rucklidgeite (Bi2PbTe4) by r2SCAN+rVV10 → hole eff. mass (ab plane) 0.18 m_0, hole eff. mass (c direction) 1.3 m_0
SrLa2ZrO6 (space group R3) by r²SCAN → hole eff. mass (ab plane) 2.5 m_0, hole eff. mass (c direction) 6.6 m_0
Ga2BaTeO6 (space group C2/c, monoclinic) by r²SCAN → hole effective mass along the b axis 3.2 m_0, hole effective mass at 8 degrees from the direction perpendicular to the ab plane 4.8 m_0, mh at 8° to [100] 11 m_0
FeCl3 (space group P312, trigonal) by r2SCAN+U+rVV10 → hole eff. mass (ab plane) 3.6 m_0
TcSr2O4 (space group I4/mmm, tetragonal) by r²SCAN → hole eff. mass (ab plane) 1.1 m_0
Cs2TiSe2S (space group P-1) by r2SCAN+rVV10 → hole mass mh at 20° off the b-axis 4.0 m_0, hole effective mass at 21 degrees from the direction perpendicular to the ab plane 8.6 m_0, effective mass of holes at 24° to the bc-plane normal 24 m_0
V2Ta2RaO11 (space group R-3m, rhombohedral) by r²SCAN → hole eff. mass (ab plane) 1.7 m_0
HgCs2BrCl3 (space group Immm, orthorhombic) by r2SCAN+rVV10 → hole effective mass along the b axis 0.31 m_0, mh* along a 0.41 m_0
C7H9N3S (space group P2_1/c, monoclinic) by r2SCAN+rVV10 → hole eff. mass (c direction) 3.5 m_0, hole effective mass along the b axis 9.4 m_0
LuTmCs2O4 (space group P-3m1, trigonal) by r²SCAN → hole eff. mass (ab plane) 3.9 m_0, hole eff. mass (c direction) 1.8 m_0
AlSrH4I (space group C2/m, monoclinic) by r²SCAN → hole effective mass at 5° from [101] 0.62 m_0, hole effective mass along the b axis 5.9 m_0, hole effective mass at 31° from [10−1] 7.5 m_0
UTlBr5 (space group C2/c, monoclinic) by r2SCAN+U → hole effective mass along the b axis 9.5 m_0, mh* along a 13 m_0, hole effective mass perpendicular to the ab plane 49 m_0